Calculated properties

a-InGaZnO4 cooled at a rate of 270 × 10¹² K/s, In atom (bonded to 5 O; 3.35 Å from the defect) (the lower in coupling of 2 such) at an O vacancy holding one H (charge +1; as H on metal; the missing O was bonded to 1 In and 3 Zn; nearest metals Zn at 1.9 Å, Zn at 2.3 Å, In at 2.6 Å, Zn at 2.9 Å and Ga at 3.2 Å)
functional: LAK on r2SCAN geometries
remark: such values missed their lab check, which had only other elements; a learned potential made the glass; includes a lasting rearrangement of the glass
QCC C_Q for In-115: -154 MHz

In2O3 in the amorphous phase, In atom (bonded to 5 O at 2.08 to 2.23 Å), quenched, defect-free, sample ID 3
functional: LAK on r2SCAN geometries
remark: such values missed their lab check, which had only other elements; a learned potential made the glass
QCC C_Q for In-115: -145 MHz

amorphous InGaZnO_x (In/Ga/Zn molar ratio 10/1/1), In atom (with a share of the trapped electrons; neighbours O at 2.12, 2.19, 2.20, 2.23 and 2.29 Å; nearest metal Zn at 3.06 Å; 2.15 Å from the defect) at an O vacancy (charge 0; the missing O was bonded to 2 In and 1 Ga; nearest metals Ga at 1.8 Å, In at 2.1 Å, In at 2.6 Å, In at 3.1 Å and In at 3.2 Å)
functional: LAK on r2SCAN geometries
remark: such values missed their lab check, which had only other elements; a learned potential made the glass; it may ionize in a larger cell
QCC C_Q for In-115: -156 MHz
asymmetry parameter η of the electric field gradient tensor: 0.62

amorphous In-Ga-Zn oxide (In:Ga:Zn = 5:1:6), In atom (bonded to 6 O at 2.14 to 2.32 Å), defect-free, quenched sample 4
functional: LAK on r2SCAN geometries
remark: such values missed their lab check, which had only other elements; a learned potential made the glass
QCC C_Q for In-115: -170 MHz